DFT results

[DFT (r2SCAN)] amorphous InGaZnO4 of low density (5.24 g/cm³), O atom (bonded to 2 In and 2 Zn; 2.70 Å from the defect) at interstitial H (charge -1; as H on metal; nearest metals Zn at 1.6 Å, Zn at 1.7 Å, Ga at 3.0 Å, In at 3.1 Å and Zn at 3.1 Å) (remark: such values missed their lab check; a learned potential made the glass; usually not the lowest form at this charge; includes a lasting rearrangement of the glass): quadrupole coupling C_Q of ¹⁷O = -1.62 MHz, field-gradient asymmetry η = 0.71
[HSE06 on r2SCAN geometries] amorphous In-Ga-Zn oxide (In:Ga:Zn = 2:1:3), O atom (bonded to 1 In, 1 Ga and 2 Zn at 1.89 to 2.20 Å), defect-free, quenched sample 1 (remark: such values missed their lab check; a learned potential made the glass; the sign means little, as η is near 1): quadrupole coupling C_Q of ¹⁷O = 1.30 MHz
[DFT (r2SCAN)] amorphous In-Ga-Zn oxide (In:Ga:Zn = 1:1:2), O atom (bonded to 2 In, 1 Ga and 1 Zn; 3.45 Å from the defect) at an O vacancy (charge 0; the missing O was bonded to 2 In and 2 Zn; nearest metals Zn at 1.7 Å, In at 1.8 Å, In at 2.5 Å, Zn at 2.6 Å and Zn at 3.5 Å) (remark: such values missed their lab check; a learned potential made the glass): quadrupole coupling C_Q of ¹⁷O = -2.01 MHz, field-gradient asymmetry η = 0.56
[HSE06 on r2SCAN geometries] amorphous In-Ga-Zn oxide (In:Ga:Zn = 1:1:4), O atom (bonded to 2 In and 2 Zn; 3.69 Å from the defect) at interstitial H (charge -1; as a hydroxyl; nearest metals Zn at 2.2 Å, Zn at 2.3 Å, In at 2.5 Å, Zn at 2.7 Å and Zn at 2.9 Å) (remark: such values missed their lab check; a learned potential made the glass; metals trap two of the electrons, and in HSE06 such forms are almost never as stable as charge +1; includes a lasting rearrangement of the glass): quadrupole coupling C_Q of ¹⁷O = 3.30 MHz